Within r²SCAN+rVV10, NpO2Br2 (space group I4/mmm) is found to have an electrons per atom (filled shells, Br 4p) of 5.1 and a band centre from the valence band top (filled shells, Br 4p) of -1.00 eV.
KCeGeS4 (space group P21) was studied in r²SCAN+rVV10, where its electrons per atom (filled shells, K 3p) equals 6.0, its band centre from the valence band top (filled shells, K 3p) equals -14.22 eV, its electrons per atom (filled shells, Ce 5d) equals 1.7, its electrons per atom (filled shells, Ce 4f) equals 1.2, its band centre from the valence band top (filled shells, Ce 4f) equals -0.30 eV and its electrons per atom (filled shells, Ge 4s) equals 1.1.